compound	space group	case	theory	remark	result
the aqueous half-reaction [MoCl3(OH)2(H2O)]⁻ + H⁺ + e⁻ ⇌ [MoCl3(OH)(H2O)2]⁻	-	-	ωB97M-V/SMD//B3LYP-D4 with no outer waters	this method missed its lab check; the method's mean absolute error on like measurements is 0.49 V	standard redox potential (vs. SHE) 0.07 V
reaction Ru(chd)(CO)3* → Ru(cyclo[CH2CHCHCHCHCH])(CO)3* + H* on Ru(10-15)	-	chd: 1,3-cyclohexadiene	harmonic transition-state theory on optB88-vdW//rev-vdW-DF2	the same calculation in rev-vdW-DF2 missed its lab check on barriers; the barrier may be far too high, as the path may not begin at the reactant's lowest pose; it probably has a faster way to split	log10 of the forward rate coefficient in s⁻¹ at 200 °C 6.2; log10 of the forward rate coefficient in s⁻¹ at 300 °C 7.5; log10 of the forward rate coefficient in s⁻¹ at 400 °C 8.5; log10 of the reverse rate coefficient in s⁻¹ per surface site at 300 °C, for unit coverages of the reacting species -6.1; log10 of the probability of reaction per surface impingement from the gas at 300 °C 0.0
barium-doped Hf<sub>0.25</sub>Zr<sub>0.75</sub>O<sub>2</sub> in the polar Pca2_1 phase, Ba on 6.25% of cation sites with compensating V_O on 3.12% of O sites	-	fully relaxed, one Zr<sub>23</sub>Hf<sub>7</sub>Ba<sub>2</sub>O<sub>62</sub> special quasirandom structure (SQS), single-domain, x_1 along the long axis and x_3 along P, with P referenced to fluorite	DFT (r2SCAN)	not checked against measurements	elastic constant C<sub>11</sub> 321 GPa; elastic constant C<sub>22</sub> 315 GPa; elastic constant C<sub>33</sub> 331 GPa; elastic constant C<sub>23</sub> 103 GPa; elastic constant C<sub>13</sub> 92 GPa; elastic constant C<sub>12</sub> 113 GPa
Pca2₁ Hf<sub>0.25</sub>Zr<sub>0.75</sub>O<sub>2</sub> with an uncompensated oxygen-vacancy concentration of 4.69% of the O sublattice	-	0 GPa, Zr<sub>24</sub>Hf<sub>8</sub>O<sub>61</sub> quasirandom supercell, single configuration	DFT (r2SCAN)	not checked against measurements	unit-cell parameter a 5.272 Å; unit-cell dimension along the b axis 5.065 Å; cell length c 5.060 Å
clean W(110) surface	-	reaction Hf(NO3)4 → HfN4O12* (with its ring open) at a full inhibitor layer of acetic acid (bound by AcOH → C2H3O2* + ½ H2; 7.4 per nm²), surface cell area 1.48 nm², p = 10 Pa	transition-state theory on r²SCAN+rVV10	not checked against measurements; a higher saddle may lie on the way; an unconfirmed saddle; its electronic state is in doubt; other bonds change too; the adsorbed precursor is ionized, so this holds only at about one per cell; the inhibitors move aside, over an unknown barrier; with estimated vibrations	log10 of the site-normalized net reaction rate in s⁻¹ at 150 °C, with competing channels neglected 4.1; log10 of the site-normalized net reaction rate in s⁻¹ at 250 °C, with competing channels neglected 4.0; log10 of the site-normalized net reaction rate in s⁻¹ at 350 °C, with competing channels neglected 4.0
gas-phase dissociative ionization e⁻ + MoCl5(SMe) → MoCl5 + SMe⁺ + 2 e⁻	-	-	PBE0-D3(BJ)//ωB97X-D3(BJ)	not checked against measurements	thermodynamic threshold (T = 0 K) 9.96 eV
clean Cu(111) surface	-	reaction [C6H4N3]* + Hf(NMe2)4 → NMe2* + [C6H4N3]Hf(NMe2)3* (Hf(NMe2)4 = tetrakis(dimethylamido)hafnium) at a full inhibitor layer of benzotriazole (bound by benzotriazole → C6H4N3* + ½ H2; 4.7 per nm²), less one molecule per cell,, 1.48 nm² supercell	optB88-vdW//r²SCAN+rVV10	not checked against measurements	reaction energy with the products still adsorbed, referenced to the separated reactants 0.33 eV
amorphous SiO2 with 4.1 OH per nm²	-	reaction O-H* + Ta(NMe2)5 → O-Ta(NMe2)4* + HNMe2 (Ta(NMe2)5 = pentakis(dimethylamido)tantalum) at a full inhibitor layer of (dimethylamino)trimethylsilane (bound by SiMe3(NMe2) + H* → SiC3H9* + C2H7N; 2.8 per nm²), less one molecule per cell,, 1.45 nm² cell, gas at 10 Pa	transition-state theory on ωB97M-V//r²SCAN+rVV10	not checked against measurements; one patch of a glass that a learned potential made; the slab has a lower form; with estimated vibrations	activation energy for reaction out of the adsorbed state from the Arrhenius equation at 250 °C 0.63 eV; log10 of the forward rate constant from the adsorbed state (s⁻¹) at 250 °C 5.2; log10 k<sub>r</sub> (reverse reaction, k<sub>r</sub> in s⁻¹) at 250 °C 4.7; decadic logarithm of the reaction probability per incident molecule at 250 °C -7.6
gaseous GeMe2(OMe)	-	name: methoxodimethylgermanium	r²SCAN-D4//ωB97X-D3(BJ)	not checked against measurements	first vertical ionization energy 7.41 eV; adiabatic IE 6.40 eV; electron affinity (vertical) 0.68 eV; EA (adiabatic) 1.45 eV; anion VDE 1.91 eV
Si dangling bond (three O back bonds) near the SiO<sub>2</sub>/Si(001) interface (model 2)	-	2.6 Å into the amorphous SiO2 from interface 1, total charge 0, reaction: Si-H + H2O → Si-OH + H2	RPBE	one path at one site in one model; not checked against measurements	forward activation energy 2.16 eV
B1 magnesium oxide	-	Nb incorporated on the Mg sublattice (Nb<sub>Mg</sub>), charge state +3, free-carrier scattering neglected	HSE06 (partly with r²SCAN force constants) + T-matrix and Boltzmann transport	the same calculation in r2SCAN missed its lab check on dopants that give free carriers; the defect's scattering is probably a little low	300 K lattice thermal conductivity at a defect density of 1E17 cm-3 54.8 W/m-K; phonon heat conductivity for 1 × 10¹⁸ defects per cubic centimetre at room temperature 54.5 W/m-K; phonon contribution to the thermal conductivity at room temperature with 1 × 10¹⁹ defects per cm³ 51.8 W/m-K; k<sub>ph</sub> (300 K, defect conc. 1e20 cm⁻³) 37.7 W/m-K; 300 K lattice thermal conductivity at a defect density of 1E21 cm-3 17.1 W/m-K
monoclinic zirconia	P2<sub>1</sub>/c	W incorporated on the Zr sublattice (W<sub>Zr</sub>), energetically preferred configuration in each charge state	hybrid DFT (HSE06)	the supercell may bias an open shell's anisotropy; not checked against measurements	(+1/0) charge transition level above the VBM at -1.5% hydrostatic volume change 3.578 eV; (+1/0) charge transition level above the VBM at +1.5% hydrostatic volume change 3.529 eV; (+1/0) charge transition level above the VBM at -2% biaxial strain in the (001) plane 3.755 eV; (+1/0) charge transition level above the VBM at +2% biaxial strain in the (001) plane 3.410 eV; ε(+1/0) − E<sub>VBM</sub> under [100] uniaxial stress at -1% strain 3.597 eV; ε(+1/0) − E<sub>VBM</sub> under [100] uniaxial stress at +1% strain 3.493 eV
one Ru atom on a free-standing 1H-WSe<sub>2</sub> sheet with a WSe3 vacancy complex cut from the top side, three Se neighbours of the missing W being absent	-	activated state for permeation through the membrane	r²SCAN+rVV10	-	E<sub>def</sub> of the sheet 1.20 eV
a-Al<sub>2</sub>O<sub>3</sub> with a surface OH coverage of 7.2 per nm²	-	reaction O-H* + Ru(tmm)(CO)3 → O-Ru(CO)3(tmm·H)* (Ru(tmm)(CO)3 = tricarbonyl(trimethylenemethane)ruthenium) at a full inhibitor layer of acetylacetone (enol) (bound by Hacac + OH* → C5H7O2* + H2O; 3.6 per nm²), less one molecule per cell,, 1.11 nm² supercell	r²SCAN+rVV10	an unconfirmed saddle; one patch of a glass that a learned potential made; the slab has a lower form	atoms-in-molecules (AIM) charge of the reacting Ru atom at the transition state 1.06 e; atoms-in-molecules (AIM) charge of the reacting C atom at the transition state -0.21 e
a-InGaZnO<sub>4</sub> cooled at a rate of 270 × 10¹² K/s	-	Zn atom (with a share of the trapped electrons; neighbours O at 1.93, 1.95 and 2.01 Å; nearest metal Zn at 2.62 Å; 4.1 Å from the defect) at interstitial H (charge -1; as a hydroxyl; nearest metals Zn at 2.5 Å, Ga at 2.6 Å, Zn at 2.6 Å, Ga at 2.8 Å and In at 2.8 Å)	LAK ΔSCF on r²SCAN geometries	not checked against measurements; a learned potential made the glass; it may ionize in a larger cell; metals trap two of the electrons, and in HSE06 such forms are almost never as stable as charge +1; without the cell's charged background, about 0.2 eV higher per unit of positive charge	Zn 2p chemical shift in binding energy, referenced to the average of all Zn sites in the defect-free film -0.46 eV
Si(001)-(2×1):H	-	reaction SnH4(g) + H* → SnH3* + H2(g) (exchange with a surface group; the two bonds swap partners) at a surface Ge atom next to Ge, 2.36 nm² surface cell	r²SCAN+rVV10	-	ZPE(TS) − ZPE(adsorbed state) -0.01 eV; zero-point energy correction to the transition-state energy relative to the separated reactants 0.02 eV; zero-point energy correction to the adsorption energy before reaction 0.03 eV; zero-point vibrational energy (ZPVE) correction to the reaction energy between separated reactants and separated products -0.08 eV
C dangling bond with three Si back bonds near the interface of SiO<sub>2</sub> on 4H-SiC{0001} polar faces	-	0.8 Å into the 4H-SiC from interface 2, the C face, (000-1), of 4H-SiC against SiO2, total charge 0, reaction: C-H + H2O → C-OH + H2	HSE06 + transition-state theory with a kT/h prefactor	one path at one site in one model; an end point may not be fully relaxed; not checked against measurements	log10 of the backward rate constant in s⁻¹, including ZPE correction, at 125 °C -37.3; log10 of the backward rate constant in s⁻¹, including ZPE correction, at 400 °C -16.6
Ti in place of one Mo atom in the top plane of the Mo(100) surface	-	-	rev-vdW-DF2	this method missed its lab check on pure metals; a whole plane shifted sideways, so it may depend on the slab's size	substitutional formation energy E<sub>form</sub> (Ti supplied by solid titanium, Mo removed to solid molybdenum) -1.05 eV; energy of segregation from the corresponding site 4.6 Å deep to this site (negative if favorable) -0.48 eV
silicon impurity at the Σ5 (210)[001] symmetric tilt boundary in fcc iridium	-	Ir-site substitution, solute areal density 3.03 nm⁻²	PBEsol + spin-orbit coupling + Landauer transport	the same calculation in r2SCAN missed its lab check on pure metals' clean boundaries; may not be converged	ΔRA relative to the clean boundary 0.252 fΩ m²; AR 0.748 fΩ m²; 1 − T̄ (T̄ = mean electron transmission probability) 59.4 %; Landauer–Büttiker conductance per unit area 0.7942 ×10¹⁵ S/m²
Ti on the Sc site at the Σ11 (113)[1-10] symmetric tilt grain boundary in L1_2 Al<sub>3</sub>Sc	-	replacing scandium 2.6 Å from the grain-boundary plane, one solute atom for every 1.11 nm²	DFT (r2SCAN)	not checked against measurements	solute segregation energy, referenced to a substitutional site in bulk Al<sub>3</sub>Sc (negative values favour segregation) -0.11 eV
aqueous conversion of [In(H2NSO3)(H2O)5]²⁺ (octahedral, singlet, ligand bound by 1 amide N) to [In(H2NSO3)(H2O)6]²⁺ (pentagonal bipyramidal, singlet, ligand bound by 1 amide N)	-	balanced by liquid water; ligand, in any protonation state: sulfamate	LC-ωPBE-D3(BJ)/SMD//B3LYP-D4 with no outer waters	not checked against measurements	ΔG°(25 °C) 26.6 kJ/mol
hydroxyl-terminated wurtzite ZnO(0001) with bridging OH at a surface density of 5.6 nm⁻²	-	F atom (in F5W; bonded to W; one of 4 alike) of the adsorbed product of the step O-H* + WF6 → O-WF5* + HF, coverage = 0.92/nm2	r²SCAN+rVV10	the slab has an unscreened polarization field; the product may have lower forms	bond length d(F-W) 1.89 Å; height relative to the topmost heavy atom of the surface before adsorption 2.7 Å
dissociative attachment process e + BClI → I + BCl⁻ in the gas phase	-	-	ωB97M-V//ωB97X-D3(BJ)	not checked against measurements	thermodynamic threshold (T = 0 K) 1.82 eV
third transition state in the aqueous cleavage of the Si-O bond of SiF3-OB(OH)3⁻ (a cluster model of borosilicate glass) by acid hydrolysis with H3O⁺	-	3 further explicit waters, etchant at 1 mol/L, associative path; at this point: H transfer	B3LYP-D4/C-PCM	-	d(Si–O) for the bond to the leaving group 1.687 Å; modulus of the imaginary frequency ω<sub>i</sub> 392 cm-1